Computed values

formula, symmetry, method, result
V3Mn, R-3m, DFT (r2SCAN), unscreened Drude plasma frequency ħω_p 3.78 eV; lowest plasmon energy 10.48 eV; solar absorptance at zero transmittance 37 %; T_vis of a 10 nm film 14 %; hyperbolic bandwidth 0.00 eV; absorptive part ε2 of the interband dielectric function averaged from 800 to 2500 nm 54
Sr5Pd2Zn5, C2/m, DFT (r2SCAN), unscreened Drude plasma frequency ħω_p 3.48 eV; lowest principal unscreened plasma frequency 3.09 eV; lowest plasmon energy 7.50 eV; negative of the ratio of the real to the imaginary part of the permittivity at 633 nm 0.93; solar absorptance at zero transmittance 33 %; T_vis of a 10 nm film 46 %
Zr4NS5, C2/m, DFT (r2SCAN), unscreened Drude plasma frequency ħω_p 2.53 eV; lowest principal unscreened plasma frequency 1.28 eV; lowest plasmon energy 1.24 eV; energy width of the transparent range above the plasmon 0.09 eV; solar absorptance at zero transmittance 57 %; T_vis of a 10 nm film 35 %
Fe15Co, Pm-3m, DFT (r2SCAN), unscreened Drude plasma frequency ħω_p 6.26 eV; lowest plasmon energy 7.04 eV; negative of the ratio of the real to the imaginary part of the permittivity at 633 nm 0.03; solar absorptance at zero transmittance 39 %; T_vis of a 10 nm film 25 %; absorptive part ε2 of the interband dielectric function averaged from 800 to 2500 nm 15